First-principles data

Within r2SCAN ΔSCF on r2SCAN+rVV10 geometries, a C atom (bonded to 2 C and O) of intact adsorbed hexafluoroacetylacetone (enol) on amorphous HfO2 with 6.7 F per nm² (coverage 0.84 per nm²) (remark: its lab check passed, but had no case like this; one small patch, and a learned potential made the glass; the surface is metastable, as it has a lower form; a bond of the surface opens) is found to have a C 1s binding energy (referenced to the vacuum level of the adsorbate-free surface, calibrated to one measured line) of 292.76 eV.

The reaction (O)2AlEt* + H2O → (O)2Al(OH)* + C2H6 (co-reactant's ligand exchange; following O-H* + AlEt3 → O-AlEt2* + C2H6 and then O-H* + O-AlEt2* → (O)2AlEt* + C2H6; the grafted Al is bonded to two O and one OH of the surface) on hydroxylated α-Al2O3(0001), with 15.3 bridging OH per nm² (1.37 nm² cell) was studied in transition-state theory on rev-vdW-DF2//r2SCAN+rVV10 (remark: r2SCAN+rVV10 missed its lab check on barriers), where its log10(rate/s⁻¹) per free site from the gas at 1 Torr, 100 °C equals -2.3, its log10(rate/s⁻¹) per free site from the gas at 1 Torr, 200 °C equals -1.2, its log10(rate/s⁻¹) per free site from the gas at 1 Torr, 300 °C equals -0.5, its log10(rate/s⁻¹) per free site from the gas at 1 Torr, 400 °C equals 0.0, its log10 k (s⁻¹) for barrier crossing from the adsorbed state, 100 °C equals 0.5 and its log10 k (s⁻¹) for barrier crossing from the adsorbed state, 200 °C equals 3.2.

The reaction P-O + CH3OH → P-OCH3 + H-O of one molecule with one P-O bond in phosphorus-doped oxide (PSG) with 1 P per 8 Si (Si32P4O74 cell) (for one 1.59 Å P–O bond selected for low product energy, attacked P coordinated by 4 O, leaving O by 2 P, P–O–P angle 132°) was studied in r2SCAN+rVV10 (remark: not checked against measurements; the glass is a bond-switching model), where its pre-reaction complex (PRC) formation energy from the free gas molecule and the empty glass host equals -0.18 eV.

Within RPBE at r2SCAN's lattice, a defect pair of H at an interstitial site and a Zr-for-Al substitution in aluminum nitride (defect charge 0, Cs point symmetry) is found to have a ⟨d(H–Al)⟩ over 2 Al neighbors of the defect H of 1.818 Å.

Within HSE06-D3(BJ)//r2SCAN+rVV10, the ligand transfer F* + Zn(CH3)2 → CH3* + ZnF(CH3), which hands CH3 to a top Al atom (originally bonded to 4 F and 2 O) on amorphous AlOF (1.39 nm² cell) (remark: r2SCAN+rVV10 missed its lab check on barriers; a higher saddle may lie on the way; a lower path may exist; a more strongly bound state lies off this path; one site of one small amorphous model; the barrier may be largely the molecule's release from another site; the starting site has a lower form) is found to have an overall barrier height with desorption, max(E_j − E_i) for state j after state i of 1.79 eV.

Sr on Ga's site in β-Ga2O3 (C2/m) (octahedral Ga site, charge -1, no free-carrier scattering, 1e20 defects/cm³, averaged over directions) was studied in PBEsol (partly with r2SCAN force constants) + T-matrix and Boltzmann transport (remark: the same calculation in r2SCAN missed its lab check on dopants that give free carriers; the defect's scattering is probably a little low), where its κ_L (300 K, boundary MFP 20 nm) equals 4.93 W m-1 K-1, its κ_L (300 K, boundary MFP 100 nm) equals 7.31 W m-1 K-1 and its κ_L (300 K, boundary MFP 1000 nm) equals 10.5 W m-1 K-1.

perovskite SrZrO3 with 1 Zr replaced by Al and 1 O by F in a supercell of 8 formula units (lowest-energy configuration found, zero stress, space group P1, pseudocubic axes with a ≤ b ≤ c) was studied in PBEsol on r2SCAN+rVV10 geometries (remark: not checked against measurements), where its mean Born effective charge Z*_aa of Al equals 3.76 e, its site-averaged b-axis Born effective charge of aluminum equals 3.80 e, its mean Born effective charge Z*_cc of Al equals 3.24 e, its mean Born effective charge Z*_aa of O equals -2.74 e, its site-averaged b-axis Born effective charge of oxygen equals -2.74 e and its mean Born effective charge Z*_cc of O equals -2.65 e.

an O vacancy with 2 N in place of 2 O beside it near the interface of orthorhombic Hf0.5Zr0.5O2(100) on amorphous SiO2 (within orthorhombic-phase Hf0.5Zr0.5O2 at a distance of 0.7 Å from interface 1) was studied in HSE06 (remark: one site in one model; involves a charge at which two N have bonded as N2 or its anion; the defect moves or rebonds away from this site; includes a wider rearrangement of the stack; this method missed its lab check), where its E(+4/+3) − E_v, orthorhombic Hf0.5Zr0.5O2 equals 2.44 eV and its E(+3/0) − E_v, orthorhombic Hf0.5Zr0.5O2 equals 3.35 eV.

Within HSE06, Li on In's site in InAl7N8 (Cm) (an ordered alloy, with the pure elements as reservoirs) (remark: not checked against measurements) is found to have a formation energy at the VBM for charge state -2 of 5.56 eV.

Within HSE06 on r2SCAN geometries, a Ga atom (bonded to 4 O; 2.88 Å from the defect) at an O vacancy holding two H (charge +2; as one H on metal and a hydroxyl; the missing O was bonded to 2 In and 1 Zn; nearest metals In at 1.8 Å, Zn at 2.5 Å, Zn at 2.7 Å, In at 2.8 Å and Zn at 3.2 Å) in amorphous 2:1:2 indium-gallium-zinc oxide (remark: such values missed their lab check; a learned potential made the glass; the structure isn't a minimum in HSE06; includes a lasting rearrangement of the glass) is found to have a nuclear quadrupole coupling constant C_Q of ⁷¹Ga of -9.5 MHz.

Within TASK, N on Si's site near the interface of nitrided SiO2 on Si(001) (d_int = 4.2 Å (in Si, from interface #1)) (remark: one site in one model; one charge is only metastable; the same calculation in HSE06 missed its lab check) is found to have a (+1/0) charge transition level above the Si VBM of -0.23 eV.

[Zn(C2H4NO2)3]- in aqueous media (distorted octahedral, singlet, ligand bound by 3 amine N and 3 carboxyl O; ligand, in any protonation state: glycinate) was studied in B3LYP-D4/C-PCM with no outer waters, where its shortest Zn–N bond length to the ligand's amine N donors equals 2.149 Å, its longest Zn–N(amine) bond length equals 2.169 Å, its bond distance from zinc to the nearest carboxyl oxygen of the ligand equals 2.159 Å and its maximum Zn–O(carboxyl) bond distance equals 2.168 Å.